Calculated properties

According to PBEsol, BiNbLi2O6 in R-3 (+2.4% biaxial strain in the (0001) plane, other dimensions held) has a theoretical smallest direct gap of 1.538 eV.
According to PBEsol0, AlIn2ScN4 in P3m1 has a theoretical smallest direct gap of 2.588 eV.
According to LDA, Sn2SeH2 in C2/m has a theoretical smallest direct gap of 0.875 eV.
According to LDA, a sheet of InS has a theoretical smallest direct gap of 1.887 eV.